According to SevenNet-l3i5 (machine-learned potential), a (110) slab of tetragonal MgMo4Ir5 (space group P4/mmm, tetragonal) (7.8 Å film) has a surface energy of 2.39 J m-2.
According to GGA-PBEsol, the (100) surface of CaIr2In7 (space group I4/mmm) (6.8 Å film) has a surface energy of 0.95 J m-2.